Calculated properties

Crystal, Symmetry, Theory, Result
BiGeSbTe4, "R3m, no. 160", optB88-vdW, Voigt–Reuss–Hill shear modulus 18.72 GPa; modulus of elasticity (Hill average) 46.64 GPa; elastic stiffness coefficient c11 67.21 GPa; elastic stiffness coefficient c12 18.33 GPa; elastic stiffness coefficient c13 20.43 GPa; elastic stiffness coefficient c33 34.73 GPa
ordered HgTe0.25S0.75, "P-43m, no. 215", DFT (PBEsol), Voigt–Reuss–Hill shear modulus 13.80 GPa; modulus of elasticity (Hill average) 38.15 GPa; highest zone-center phonon frequency of the computed cell 246.7 cm^-1; HgTe–HgS mixing energy (F-43m endmembers as reference) 24.06 meV per atom; Voigt-Reuss-Hill Poisson ratio ν_VRH 0.383; polycrystalline longitudinal sound velocity 3.069 km/s
LiSrAl3P4, P-43m, PET-OMat-S (machine-learned potential), Voigt–Reuss–Hill shear modulus 12.18 GPa; modulus of elasticity (Hill average) 34.17 GPa; elastic stiffness coefficient c11 82.70 GPa; elastic stiffness coefficient c12 45.77 GPa; elastic stiffness coefficient c44 9.17 GPa; highest zone-center phonon frequency of the computed cell 510.3 cm^-1
CoRuSi4, "C2/m, no. 12", MACE-MPA-0 (machine-learned potential), Voigt–Reuss–Hill shear modulus 46.21 GPa; modulus of elasticity (Hill average) 126.9 GPa; Voigt-Reuss-Hill Poisson ratio ν_VRH 0.374; polycrystalline longitudinal sound velocity 6.489 km/s; transverse wave speed cT in a polycrystalline solid 2.915 km/s; ΘD (elastic) 407.5 K
ScInN2, C2/m, MACE-MPA-0 (machine-learned potential), Voigt–Reuss–Hill shear modulus 99.15 GPa; modulus of elasticity (Hill average) 247.1 GPa
ordered Al0.5In1.5O3, "R3, no. 146", DFT (PBE), Voigt–Reuss–Hill shear modulus 72.31 GPa; modulus of elasticity (Hill average) 189.0 GPa; elastic stiffness coefficient c11 295.8 GPa; elastic stiffness coefficient c12 140.3 GPa; elastic stiffness coefficient c13 97.94 GPa; elastic stiffness coefficient c33 229.2 GPa
CdHgTe3Zn, "Imm2, no. 44", DFT (PBE), Voigt–Reuss–Hill shear modulus 15.16 GPa; modulus of elasticity (Hill average) 40.06 GPa
ordered Hf0.5Zr0.5N, "P3m1, no. 156", PET-OMAD-S (machine-learned potential), Voigt–Reuss–Hill shear modulus 145.4 GPa; modulus of elasticity (Hill average) 366.3 GPa; elastic stiffness coefficient c11 435.2 GPa; elastic stiffness coefficient c12 139.8 GPa; elastic stiffness coefficient c13 187.5 GPa; elastic stiffness coefficient c33 387.9 GPa
GeN4SiSn, "Pm, no. 6", DFT (PBEsol), Voigt–Reuss–Hill shear modulus 63.06 GPa; modulus of elasticity (Hill average) 164.8 GPa; highest zone-center phonon frequency of the computed cell 969.7 cm^-1; SnGe2N4–SnSi2N4 mixing energy (Pm endmembers as reference) -18.16 meV per atom; Voigt-Reuss-Hill Poisson ratio ν_VRH 0.307; Vickers hardness predicted by an empirical model 9.523 GPa
AuPdSn8, "C222, no. 21", PET-OMAD-S (machine-learned potential), Voigt–Reuss–Hill shear modulus 12.36 GPa; modulus of elasticity (Hill average) 34.75 GPa; highest zone-center phonon frequency of the computed cell 157.4 cm^-1; AuSn4–PdSn4 mixing energy (Ccce endmembers as reference) -1.325 meV per atom
CoRuSi2, "P21, no. 4", SevenNet-0 (machine-learned potential), Voigt–Reuss–Hill shear modulus 54.68 GPa; modulus of elasticity (Hill average) 149.9 GPa
ordered Na0.5Li0.5ScTe2, "P4/mmm, no. 123", PET-OMat-S (machine-learned potential), Voigt–Reuss–Hill shear modulus 25.65 GPa; modulus of elasticity (Hill average) 64.78 GPa; elastic stiffness coefficient c11 88.34 GPa; elastic stiffness coefficient c12 16.66 GPa; elastic stiffness coefficient c13 20.45 GPa; elastic stiffness coefficient c33 123.9 GPa